Simulation summary

At the r2SCAN level, hexagonal manganese vanadium selenide MnV2Se3 (P-6m2) shows a net spin moment of 0.0 μB/atom.

At the r2SCAN level, tetragonal copper cadmium manganese sulfide CuCd2MnS4 (I-42m) shows a net spin moment of 0.5 μB/atom.

According to r2SCAN, Co8Ni13B6Sb2 (Fm-3m) has a net spin moment of 0.3 μB/atom.

At the HSE06 level, tetragonal cadmium zinc oxide CdZnO2 (P41212) shows a net spin moment of 0.0 μB/atom.

According to r²SCAN+U, orthorhombic manganese scandium aluminum oxide MnScAlO4 (Pnma) has a net spin moment of 0.0 μB/atom.

According to r2SCAN, monoclinic titanium boride TiB2 (C2/m) has a net spin moment of 0.0 μB/atom.

According to r²SCAN+rVV10, monoclinic W3TeSe5 (Cm) has a net spin moment of 0.0 μB/atom.

At the HSEsol level, triclinic Bi16Ge2Si10O47(O2) (P1) shows a net spin moment of 0.0 μB/atom.

At the r2SCAN level, cubic intermetallic PtInSn (F-43m) shows a net spin moment of 0.0 μB/atom.

According to r²SCAN+U, orthorhombic Cu(NO3)2 (Pbca) (remark: the magnetic order is undecided) has a net spin moment of 0.0 μB/atom.

At the HSE06 level, Ca5Pb2O8 (Immm) shows a net spin moment of 0.0 μB/atom.

According to r²SCAN+rVV10, orthorhombic ZrSiSe (Pnma) has a net spin moment of 0.0 μB/atom.